Relaxed structures from a DFT study of interstitial He at the Si core of the Lomer edge dislocation in SiC (F-43m)

They can include metastable forms and reference structures, such as a clean host or a free molecule. Learned potentials proposed many of the starting structures, and made any amorphous part.

The defect in the dipole's cell (C280HeSi280, charge +1, net moment 1 μB), relaxed in r2SCAN:
561
Lattice="15.3561 -15.482 -1.5404 15.3562 15.482 1.5401 0 0 12.3218" pbc="T T T"
Si 15.317 -13.82 0.001
C 13.918 -12.654 0
C 16.972 -12.725 0
Si 15.749 -9.398 0
Si 18.829 -9.439 0.001
Si 12.739 -9.323 0
Si 9.729 -9.211 0
C 14.277 -8.267 0
C 17.313 -8.303 0
C 20.43 -8.347 0.001
C 8.187 -8.198 0
C 11.271 -8.21 0
Si 6.648 -5.167 0.001
Si 9.726 -5.167 0.001
Si 12.736 -5.077 -0.001
Si 15.732 -4.99 0
Si 18.82 -4.946 0
Si 21.966 -4.876 0
Si 25.121 -4.876 0
C 8.187 -4.178 0.002
C 5.178 -4.061 0
C 11.197 -4.06 -0.001
C 14.162 -3.906 0
C 17.212 -3.858 0
C 20.337 -3.788 0
C 26.749 -3.788 0.001
C 23.543 -3.69 0
Si 7.019 -1.078 0.035
Si 9.355 -1.078 0.035
Si 4.181 -0.68 0.001
Si 12.192 -0.679 0.001
Si 1.129 -0.583 0.001
Si 15.244 -0.583 0.001
Si 18.352 -0.516 0
Si 28.735 -0.516 0.001
Si 21.549 -0.365 0
Si 25.539 -0.365 0.001
C 15.07 -14.905 1.541
Si 14.076 -11.566 1.541
Si 17.127 -11.631 1.541
C 18.762 -10.559 1.54
C 15.666 -10.491 1.54
C 12.678 -10.377 1.54
Si 8.187 -7.188 1.54
Si 11.274 -7.192 1.54
Si 14.289 -7.2 1.54
Si 17.326 -7.192 1.54
Si 20.434 -7.199 1.541
Si 23.543 -7.202 1.541
C 6.64 -6.18 1.54
C 9.735 -6.181 1.54
C 12.779 -6.121 1.539
C 15.787 -6.082 1.54
C 18.865 -6.071 1.54
C 21.988 -6.031 1.541
Si 5.24 -3.03 1.548
Si 11.134 -3.03 1.547
Si 14.04 -2.823 1.541
Si 17.094 -2.758 1.54
Si 20.255 -2.665 1.54
Si 26.832 -2.665 1.541
Si 23.544 -2.536 1.54
C 3.932 -1.76 1.542
C 12.442 -1.759 1.541
C 15.461 -1.668 1.54
C 18.556 -1.61 1.54
C 28.531 -1.61 1.541
C 21.77 -1.479 1.54
C 25.317 -1.479 1.541
Si 6.247 1.443 1.543
Si 10.126 1.444 1.543
Si 3.054 1.601 1.542
Si 13.319 1.601 1.542
Si 16.413 1.662 1.541
Si 19.436 1.756 1.54
Si 27.651 1.757 1.541
Si 22.255 2.083 1.54
Si 24.833 2.083 1.541
C 8.187 2.421 1.539
C 4.786 2.657 1.54
C 11.588 2.657 1.54
C 14.758 2.756 1.54
C 17.813 2.828 1.54
C 20.701 3.045 1.54
C 26.387 3.045 1.54
C 23.544 3.32 1.54
Si 6.62 5.956 1.543
Si 9.755 5.956 1.543
Si 12.902 6.043 1.542
Si 15.981 6.084 1.541
Si 18.991 6.159 1.54
Si 22.001 6.271 1.54
C 8.187 7.117 1.541
C 11.3 7.135 1.542
C 14.417 7.178 1.541
C 17.453 7.215 1.54
C 20.46 7.272 1.54
Si 18.994 10.405 1.54
Si 12.911 10.535 1.541
Si 15.999 10.492 1.541
C 14.518 11.623 1.541
C 17.568 11.575 1.541
Si 8.187 -3.19 1.551
C 6.764 -2.069 1.562
C 9.611 -2.069 1.561
Si 15.317 -13.82 3.081
C 13.918 -12.654 3.081
C 16.972 -12.725 3.081
Si 15.75 -9.399 3.08
Si 18.83 -9.44 3.08
Si 12.74 -9.324 3.08
Si 9.73 -9.212 3.08
C 14.278 -8.268 3.08
C 17.314 -8.304 3.08
C 20.432 -8.349 3.08
C 8.187 -8.199 3.08
C 11.272 -8.212 3.08
Si 6.646 -5.171 3.083
Si 9.728 -5.172 3.083
Si 12.739 -5.08 3.082
Si 15.732 -4.99 3.081
Si 18.82 -4.946 3.08
Si 21.966 -4.876 3.081
Si 25.121 -4.876 3.081
C 8.187 -4.19 3.085
C 5.174 -4.069 3.085
C 11.2 -4.069 3.084
C 14.163 -3.907 3.081
C 17.213 -3.858 3.08
C 20.338 -3.788 3.08
C 26.749 -3.788 3.081
C 23.543 -3.689 3.081
Si 7.035 -1.044 3.088
Si 9.338 -1.044 3.087
Si 4.18 -0.676 3.082
Si 12.193 -0.676 3.081
Si 1.128 -0.582 3.082
Si 15.246 -0.581 3.081
Si 18.352 -0.515 3.08
Si 28.735 -0.515 3.081
Si 21.549 -0.365 3.08
Si 25.539 -0.365 3.081
C 5.905 0.378 3.081
C 10.469 0.378 3.08
C 2.804 0.516 3.081
C 13.57 0.517 3.081
C 16.66 0.577 3.08
C 19.759 0.673 3.08
C 27.328 0.673 3.081
C 22.725 1.067 3.08
C 24.362 1.067 3.081
Si 8.187 3.587 3.081
Si 4.911 3.765 3.081
Si 11.463 3.765 3.081
Si 14.604 3.851 3.081
Si 17.655 3.916 3.08
Si 20.608 4.097 3.08
Si 26.48 4.097 3.081
Si 23.544 4.284 3.08
C 6.597 4.79 3.081
C 9.778 4.79 3.081
C 12.968 4.922 3.081
C 16.064 4.991 3.08
C 19.053 5.105 3.08
C 22.013 5.267 3.08
C 25.075 5.267 3.08
Si 11.296 8.283 3.082
Si 14.405 8.29 3.081
Si 17.441 8.283 3.081
Si 20.456 8.291 3.08
C 12.865 9.41 3.081
C 15.944 9.399 3.081
C 18.952 9.361 3.08
C 9.743 9.451 3.081
Si 14.636 12.724 3.081
Si 17.689 12.659 3.082
C 16.269 13.813 3.081
C 15.07 -14.905 4.621
Si 14.076 -11.566 4.621
Si 17.127 -11.631 4.62
C 18.762 -10.559 4.621
C 15.666 -10.491 4.621
C 12.678 -10.377 4.621
Si 8.187 -7.19 4.621
Si 11.275 -7.194 4.621
Si 14.291 -7.201 4.62
Si 17.326 -7.192 4.62
Si 20.434 -7.199 4.62
Si 23.543 -7.202 4.62
C 6.638 -6.186 4.621
C 9.736 -6.186 4.621
C 12.781 -6.125 4.62
C 15.788 -6.083 4.62
C 18.866 -6.072 4.62
C 21.988 -6.031 4.62
Si 8.187 -3.183 4.621
Si 5.247 -3.023 4.621
Si 11.127 -3.022 4.62
Si 14.039 -2.822 4.621
Si 17.094 -2.757 4.62
Si 20.255 -2.665 4.621
Si 26.832 -2.665 4.621
Si 23.544 -2.535 4.621
C 6.771 -2.057 4.621
C 9.603 -2.057 4.62
C 3.932 -1.759 4.621
C 12.442 -1.759 4.621
C 15.461 -1.669 4.621
C 18.556 -1.61 4.62
C 28.53 -1.61 4.621
C 21.77 -1.479 4.621
C 25.317 -1.479 4.621
Si 6.241 1.44 4.621
Si 10.133 1.44 4.621
Si 3.052 1.6 4.621
Si 13.321 1.6 4.621
Si 16.413 1.662 4.621
Si 19.437 1.757 4.62
Si 27.651 1.757 4.621
Si 22.255 2.083 4.62
Si 24.833 2.083 4.621
C 8.187 2.414 4.621
C 4.784 2.657 4.621
C 11.59 2.656 4.621
C 14.759 2.757 4.621
C 17.813 2.828 4.621
C 20.701 3.046 4.621
C 26.387 3.046 4.621
C 23.544 3.32 4.621
Si 6.622 5.952 4.621
Si 9.752 5.952 4.621
Si 12.901 6.042 4.621
Si 15.98 6.083 4.621
Si 18.991 6.159 4.62
Si 22.001 6.271 4.62
C 8.187 7.116 4.621
C 11.299 7.133 4.621
C 14.416 7.178 4.621
C 17.453 7.214 4.62
C 20.459 7.271 4.62
Si 18.991 10.403 4.623
Si 12.911 10.536 4.621
Si 15.998 10.492 4.622
C 14.518 11.623 4.621
C 17.567 11.574 4.622
Si 15.317 -13.82 6.161
C 13.918 -12.654 6.161
C 16.972 -12.725 6.161
Si 15.75 -9.398 6.161
Si 18.829 -9.439 6.16
Si 12.74 -9.323 6.162
Si 9.73 -9.212 6.162
C 14.278 -8.267 6.161
C 17.314 -8.303 6.161
C 20.43 -8.347 6.159
C 8.187 -8.199 6.162
C 11.272 -8.211 6.162
Si 6.646 -5.172 6.159
Si 9.728 -5.172 6.158
Si 12.739 -5.079 6.159
Si 15.732 -4.99 6.16
Si 18.82 -4.946 6.16
Si 21.966 -4.876 6.161
Si 25.121 -4.876 6.161
C 8.187 -4.19 6.156
C 5.174 -4.069 6.158
C 11.2 -4.069 6.157
C 14.163 -3.907 6.16
C 17.213 -3.858 6.161
C 20.338 -3.788 6.161
C 26.749 -3.788 6.161
C 23.544 -3.69 6.161
Si 7.035 -1.044 6.154
Si 9.338 -1.044 6.154
Si 4.18 -0.676 6.16
Si 12.193 -0.676 6.16
Si 1.128 -0.582 6.161
Si 15.246 -0.581 6.16
Si 18.352 -0.515 6.16
Si 28.735 -0.515 6.161
Si 21.549 -0.365 6.161
Si 25.539 -0.365 6.161
C 5.905 0.378 6.161
C 10.469 0.378 6.161
C 2.804 0.516 6.161
C 13.57 0.517 6.161
C 16.66 0.577 6.161
C 19.759 0.673 6.161
C 27.328 0.673 6.161
C 22.726 1.068 6.161
C 24.362 1.067 6.161
Si 8.187 3.587 6.161
Si 4.911 3.765 6.16
Si 11.463 3.765 6.161
Si 14.604 3.851 6.161
Si 17.654 3.916 6.161
Si 20.608 4.097 6.161
Si 26.48 4.097 6.161
Si 23.544 4.285 6.161
C 6.597 4.79 6.16
C 9.778 4.79 6.161
C 12.968 4.922 6.161
C 16.064 4.991 6.161
C 19.053 5.105 6.161
C 22.013 5.267 6.161
C 25.075 5.267 6.161
Si 11.296 8.283 6.161
Si 14.404 8.29 6.161
Si 17.44 8.281 6.161
Si 20.455 8.288 6.161
C 12.865 9.41 6.161
C 15.943 9.399 6.161
C 18.95 9.357 6.161
C 9.743 9.451 6.161
Si 14.636 12.724 6.162
Si 17.69 12.659 6.161
C 16.269 13.813 6.162
C 15.071 -14.905 7.702
Si 14.076 -11.566 7.702
Si 17.125 -11.631 7.701
C 18.76 -10.557 7.701
C 15.665 -10.491 7.701
C 12.678 -10.377 7.702
Si 8.187 -7.188 7.701
Si 11.274 -7.192 7.701
Si 14.289 -7.199 7.701
Si 17.326 -7.192 7.701
Si 20.434 -7.199 7.701
Si 23.543 -7.202 7.701
C 6.64 -6.181 7.702
C 9.735 -6.18 7.701
C 12.779 -6.121 7.702
C 15.787 -6.082 7.701
C 18.865 -6.072 7.701
C 21.988 -6.031 7.701
Si 8.187 -3.19 7.69
Si 5.24 -3.031 7.695
Si 11.134 -3.03 7.694
Si 14.041 -2.823 7.7
Si 17.094 -2.758 7.701
Si 20.255 -2.665 7.701
Si 26.832 -2.665 7.701
Si 23.544 -2.536 7.701
C 6.764 -2.069 7.68
C 9.61 -2.069 7.679
C 3.932 -1.759 7.701
C 12.442 -1.759 7.7
C 15.461 -1.668 7.701
C 18.556 -1.61 7.701
C 28.531 -1.61 7.702
C 21.77 -1.479 7.701
C 25.317 -1.479 7.701
Si 6.248 1.444 7.699
Si 10.126 1.444 7.699
Si 3.054 1.601 7.7
Si 13.319 1.601 7.7
Si 16.413 1.662 7.7
Si 19.436 1.757 7.701
Si 27.651 1.757 7.701
Si 22.255 2.083 7.701
Si 24.833 2.083 7.701
C 8.187 2.421 7.703
C 4.786 2.657 7.702
C 11.588 2.657 7.701
C 14.758 2.757 7.701
C 17.813 2.828 7.701
C 20.701 3.046 7.701
C 26.387 3.046 7.701
C 23.544 3.32 7.701
Si 6.62 5.956 7.699
Si 9.755 5.956 7.699
Si 12.902 6.043 7.701
Si 15.981 6.084 7.702
Si 18.991 6.159 7.702
Si 22.001 6.271 7.702
C 8.187 7.117 7.701
C 11.3 7.135 7.7
C 14.417 7.178 7.701
C 17.453 7.214 7.702
C 20.459 7.271 7.702
Si 18.991 10.402 7.7
Si 12.911 10.536 7.701
Si 15.998 10.492 7.701
C 14.518 11.623 7.702
C 17.567 11.574 7.701
Si 15.316 -13.82 9.242
C 13.916 -12.654 9.242
C 16.968 -12.725 9.242
Si 15.749 -9.398 9.241
Si 18.829 -9.439 9.241
Si 12.739 -9.323 9.242
Si 9.729 -9.211 9.242
C 14.277 -8.267 9.241
C 17.313 -8.303 9.241
C 20.43 -8.347 9.241
C 8.187 -8.198 9.242
C 11.271 -8.21 9.242
Si 6.648 -5.167 9.241
Si 9.726 -5.167 9.24
Si 12.736 -5.077 9.242
Si 15.732 -4.99 9.241
Si 18.82 -4.947 9.241
Si 21.966 -4.876 9.241
Si 25.121 -4.876 9.242
C 8.187 -4.178 9.24
C 5.178 -4.061 9.242
C 11.197 -4.06 9.242
C 14.162 -3.906 9.241
C 17.212 -3.858 9.241
C 20.337 -3.788 9.241
C 26.749 -3.789 9.242
C 23.544 -3.69 9.241
Si 7.019 -1.078 9.206
Si 9.355 -1.078 9.206
Si 4.181 -0.68 9.241
Si 12.192 -0.679 9.24
Si 1.129 -0.583 9.241
Si 15.244 -0.583 9.24
Si 18.352 -0.516 9.241
Si 28.735 -0.516 9.242
Si 21.549 -0.365 9.241
Si 25.539 -0.365 9.242
C 5.926 0.379 9.241
C 10.448 0.379 9.241
C 2.808 0.518 9.241
C 13.566 0.519 9.241
C 16.659 0.577 9.241
C 19.758 0.673 9.241
C 27.329 0.672 9.242
C 22.726 1.067 9.241
C 24.362 1.067 9.242
Si 8.187 3.609 9.239
Si 4.908 3.77 9.238
Si 11.466 3.77 9.238
Si 14.605 3.851 9.241
Si 17.655 3.916 9.241
Si 20.608 4.096 9.241
Si 26.479 4.096 9.242
Si 23.544 4.284 9.242
C 6.592 4.797 9.238
C 9.782 4.797 9.238
C 12.971 4.924 9.241
C 16.065 4.991 9.242
C 19.053 5.105 9.242
C 22.013 5.267 9.242
C 25.074 5.267 9.242
Si 11.297 8.283 9.241
Si 14.405 8.29 9.242
Si 17.442 8.283 9.242
Si 20.456 8.291 9.242
C 12.865 9.41 9.242
C 15.944 9.399 9.242
C 18.952 9.361 9.242
C 9.743 9.451 9.242
Si 14.636 12.724 9.242
Si 17.689 12.658 9.241
C 16.269 13.813 9.242
C 15.071 -14.905 10.782
Si 14.075 -11.566 10.782
Si 17.125 -11.631 10.782
C 18.76 -10.557 10.782
C 15.665 -10.491 10.782
C 12.678 -10.377 10.782
Si 8.187 -7.187 10.782
Si 11.273 -7.191 10.782
Si 14.289 -7.199 10.781
Si 17.326 -7.192 10.782
Si 20.434 -7.199 10.782
Si 23.543 -7.202 10.782
C 6.64 -6.178 10.782
C 9.734 -6.178 10.782
C 12.778 -6.121 10.781
C 15.786 -6.082 10.781
C 18.865 -6.072 10.782
C 21.987 -6.031 10.782
Si 8.187 -3.181 10.782
Si 5.249 -3.02 10.782
Si 11.125 -3.02 10.781
Si 14.039 -2.824 10.781
Si 17.094 -2.758 10.781
Si 20.255 -2.665 10.781
Si 26.833 -2.666 10.782
Si 23.544 -2.536 10.782
C 6.776 -2.043 10.782
C 9.598 -2.043 10.782
C 3.934 -1.758 10.782
C 12.44 -1.757 10.782
C 15.459 -1.668 10.781
C 18.555 -1.61 10.781
C 28.531 -1.61 10.782
C 21.77 -1.479 10.781
C 25.318 -1.479 10.782
He 8.187 0.197 10.781
Si 6.216 1.463 10.782
Si 10.158 1.463 10.782
Si 3.048 1.602 10.782
Si 13.326 1.602 10.782
Si 16.414 1.662 10.782
Si 19.437 1.756 10.781
Si 27.65 1.756 10.782
Si 22.255 2.083 10.781
Si 24.833 2.082 10.782
C 8.187 2.486 10.782
C 4.768 2.663 10.782
C 11.606 2.663 10.782
C 14.762 2.757 10.782
C 17.814 2.828 10.782
C 20.701 3.045 10.782
C 26.386 3.045 10.782
C 23.544 3.32 10.782
Si 6.62 5.956 10.782
Si 9.754 5.956 10.782
Si 12.902 6.043 10.782
Si 15.981 6.084 10.782
Si 18.992 6.159 10.782
Si 22.001 6.271 10.782
C 8.187 7.118 10.782
C 11.3 7.135 10.782
C 14.417 7.178 10.782
C 17.454 7.215 10.782
C 20.46 7.272 10.782
Si 18.994 10.405 10.783
Si 12.911 10.535 10.782
Si 15.999 10.492 10.782
C 14.519 11.623 10.782
C 17.569 11.575 10.782
C 5.926 0.379 12.322
C 10.448 0.379 12.322
C 2.808 0.518 12.323
C 13.566 0.519 12.322
C 16.659 0.577 12.322
C 19.758 0.673 12.322
C 27.329 0.672 12.322
C 22.726 1.067 12.322
C 24.362 1.067 12.322
Si 8.187 3.609 12.324
Si 4.908 3.77 12.326
Si 11.466 3.77 12.326
Si 14.605 3.851 12.323
Si 17.655 3.916 12.322
Si 20.608 4.096 12.322
Si 26.479 4.096 12.322
Si 23.544 4.284 12.322
C 6.592 4.797 12.325
C 9.782 4.797 12.326
C 12.971 4.924 12.323
C 16.065 4.991 12.322
C 19.053 5.105 12.322
C 22.013 5.267 12.322
C 25.074 5.267 12.322
Si 11.297 8.283 12.323
Si 14.405 8.29 12.323
Si 17.442 8.283 12.322
Si 20.457 8.291 12.322
C 12.865 9.41 12.323
C 15.944 9.399 12.322
C 18.952 9.361 12.322
C 9.743 9.451 12.322
Si 14.637 12.723 12.322
Si 17.691 12.658 12.322
C 16.271 13.814 12.322
